Within r²SCAN, a substitutional Zr impurity at the B site (Zr_B) in zincblende BP (relaxed off-site Zr configuration, +1 charge state) is found to have a zirconium–phosphorus separation (3 closest P atoms neighbouring Zr or its initial position) of 2.33 Å, a Zr–P bond-stretching force constant k (3 closest P among the neighbours of Zr and of its original site) of 17.3 eV/Å², a zirconium–boron separation (3 closest B atoms neighbouring Zr or its initial position) of 2.60 Å, a Zr–B bond-stretching force constant k (3 closest B among the neighbours of Zr and of its original site) of 2.6 eV/Å², a zirconium–phosphorus separation for the 4th closest P in the combined coordination environment of Zr and its unrelaxed site of 2.73 Å and a stretching constant k(Zr–P) for the 4th nearest P among atoms neighboring Zr or its starting site of 4.7 eV/Å².
Within GGA-PBEsol, a substitutional Zr impurity at the Al site (Zr_Al) in zincblende AlP (in the q = +1 charge state) (remark: from a small supercell, whose images affect the defect strongly) is found to have a d(Zr–P) for the 4 closest P atoms of 2.50 Å and a force constant k of the Zr–P stretch (4 nearest P atoms) of 8.8 eV/Å².